crystal & space group & system & functional & remark & result \\
\hline
gaseous Cu(dmap)2 & - & name: bis(1-dimethylamino-2-propoxo)copper & binary-encounter-Bethe (BEB) theory on Hartree-Fock orbitals with an ωB97M-V threshold & not checked against measurements; its ionization threshold is unsure; Hartree-Fock's electronic state may differ from DFT's & electron-impact ionization rate coefficient (Maxwellian electrons, kT = 2 eV) 6.6e-16 m³/s; electron-impact ionization rate coefficient (Maxwellian electrons, kT = 3 eV) 5.3e-15 m³/s; electron-impact ionization rate coefficient (Maxwellian electrons, kT = 5 eV) 3.7e-14 m³/s; electron-impact ionization rate coefficient (Maxwellian electrons, kT = 10 eV) 2.1e-13 m³/s \\
wurtzite GaN alloyed with Y at 8.33% of the cation sites & - & film orientation (0001), -2% biaxial strain, single quasi-random Ga$_{44}$Y$_{4}$N$_{48}$ supercell, lowest unconstrained path located for switching 48 formula units & r2SCAN+rVV10 & not checked against measurements & switching barrier 107.7 meV per formula unit \\
gas-phase reaction Sn(NMe2)4 → Sn(NMe2)3 + NMe2 & - & - & PBE0-D3(BJ) & - & Sn-N distance to the leaving ligand in the reactant 2.023 Å; total Wiberg-Mayer bond order to the leaving ligand 0.78; relaxed force constant of the bond that breaks 256 N/m; Bader charge on the leaving ligand in the reactant -0.54 e; electronic dissociation energy to unrelaxed fragments 260 kJ/mol \\
clean W(110) surface & - & reaction Ru(EtCp)(dmpd) → C14H19Ru* + H* (by C-H scission; Ru(EtCp)(dmpd) = (2,4-dimethylpentadienyl)(ethylcyclopentadienyl)ruthenium), supercell area of 1.13 nm² & RPBE//r2SCAN+rVV10 & not checked against measurements & reaction energy (from the separated reactants to the adsorbed products) -3.11 eV \\
elementary step Al(N(CH₃)₂)3* + TiI₄* → Al(N(CH₃)₂)3I* + TiI₃* over Al₃Ti(110) with Al termination & - & - & RPBE//rev-vdW-DF2 & this method puts whole depositions too far uphill & reaction energy (each species adsorbed separately) 0.46 eV \\
CH$_{2}$CHCH$_{2}$O(a) → CH$_{2}$CHCH$_{2}$(a) + O(a) on the Ru(0001) facet & - & - & optB88-vdW//rev-vdW-DF2 & the same calculation in rev-vdW-DF2 missed its lab check & activation barrier from the adsorbed reactant 0.55 eV \\
a free-standing (110) film of 6 cation layers cut from tetragonal (P42/nmc) Hf0.5Zr0.5O2 & - & indexed on a 3.6 × 3.6 × 5.2 Å cell, Hf and Zr in alternate planes, bare & r2SCAN+rVV10 & not checked against measurements; it may have no barrier to the lower form; only metastable & mean bond length of O bound to 2 cations (at the surface) 2.04 Å; mean Bader charge of O bound to 2 cations (at the surface) -1.27 e; mean bond length of O bound to 4 cations (at the surface) 2.25 Å; mean Bader charge of O bound to 4 cations (at the surface) -1.34 e \\
germanium (Ge) & #227 & 30° Shockley partial dislocation, Burgers vector 1/6⟨112⟩, line along ⟨110⟩, glide plane (111), core structure: glide set, with its core atoms paired along the line, dipole array with cores 19 Å apart & HSE06 on r2SCAN geometries & not checked against measurements & line energy (core, elastic and stacking fault parts) 0.382 eV/Å \\
[Al(C$_{6}$H$_{5}$O$_{2}$)(H$_{2}$O)$_{4}$]2+ (solvent: water) & - & octahedral, singlet, ligand bound by 1 phenolic O and 1 phenolic OH, protonated at coordinated phenolic O; ligand, in any protonation state: catecholate & B3LYP-D4/C-PCM with no outer waters & - & bond length from Al to the ligand's phenolic O 1.806 Å; bond length from Al to the ligand's phenolic OH 1.974 Å; shortest bond length from Al to water 1.904 Å; longest bond length from Al to water 1.933 Å \\
Si(100)-(2×1), with one OH and one H on each dimer, and every OH on the same side of the row & - & Cl atom (bonded to Si of the surface) of reacted ClF3 (split into Cl (on Si) and 3 × F (on Si)), coverage 0.85 per nm² & HSE06 ΔSCF on r2SCAN+rVV10 geometries & other products may be lower & core-level Cl 2p3/2 binding energy (from the vacuum level of the adsorbate-free surface, calibrated to one measured line) 204.19 eV \\
Cu2O(100) with 5.6 bridging OH per nm² (a model of copper's native oxide) & - & dicarbonyl(cyclopentadienyl)cobalt adsorbed, 1.43 nm² cell, gas at 10 Pa & transition-state theory on optB88-vdW//r2SCAN+rVV10 & not checked against measurements & log10 of the equilibrium fractional coverage by the intact molecule, ignoring reactions (250 °C) -6.0 \\
OH-terminated α-cristobalite SiO$_{2}$(101), 4.9 single SiOH/nm² & - & reaction O-Hf(NEtMe)3* + H2O → O-Hf(NEtMe)2(OH)* + HNEtMe (co-reactant's ligand exchange; following O-H* + Hf(NEtMe)4 → O-Hf(NEtMe)3* + HNEtMe; the grafted Hf is bonded to one O and one OH of the surface), surface supercell of 1.63 nm² & ωB97M-V//r2SCAN+rVV10 & not checked against measurements & adsorption energy before reaction (negative if bound) -0.63 eV; reaction energy (from the separated reactants to the separated products) -0.58 eV \\
perovskite SrTiO$_{3}$ with 2 Ti replaced by Sn in a supercell of 8 formula units & - & one quasi-random cell, stress-free, space group Cmc21 & r2SCAN+rVV10 & not checked against measurements; its symmetry isn't settled & largest displacement of O from its ideal site 0.43 Å \\
amorphous InGaZnO$_{4}$ (a-InGaZnO$_{4}$) & - & In atom (bonded to 5 O; 3.52 Å from the defect) at an O vacancy holding one H (charge +1; as H on metal; the missing O was bonded to 2 In and 1 Ga; nearest metals Ga at 1.9 Å, In at 2.1 Å, In at 2.7 Å, In at 3.5 Å and In at 3.6 Å) & DFT-r2SCAN & such values missed their lab check, which had only other elements; a learned potential made the glass & quadrupole coupling C_Q of ¹¹⁵In 139 MHz; field-gradient asymmetry η 0.12 \\
bare ($\bar{1}$11) surface of monoclinic ZrO$_{2}$ & - & surface O atom (bonded to 2 Zr; level with the surface's top heavy atom; one of 3 alike) & r2SCAN+rVV10 & - & bond length O-Zr 1.98 Å \\
Ti(NMe2)4 adsorbed on bare Cu(111) & - & coverage 0.67 per nm², intact & r2SCAN+rVV10 & - & deformation energy of the surface 0.37 eV; deformation energy of the adsorbate 1.09 eV; interaction energy of the deformed adsorbate and surface -3.09 eV; nonlocal dispersion term of the adsorption energy -1.11 eV \\